Simulation summary

IrPt2Pd2Ni3Si4 (Pm); GGA-PBE; average distance between each Pt atom and its closest neighbour 2.486 Å; average distance between each Ir atom and its closest neighbour 2.343 Å